First-principles data

Formula & Space group & Case & Method & Result \\
\hline
Ru(0001) under 3% of biaxial compression & - & - & RPBE & vacuum work function 4.97 eV \\
W(110) under 3% of biaxial compression & - & - & r2SCAN+rVV10 & vacuum work function 5.13 eV \\
cubic copper & Fm-3m & cleavage through a sheet of interstitial N in the (111) plane, Γ_N = 4.52 nm⁻² (1 per 4 primitive 2D cells), cell charge q = 0, cut between atomic planes spaced by 2.06 Å, post-cleavage state with N on the geometry-optimized surface & r2SCAN & vacuum work function (of the face with N) 5.87 eV \\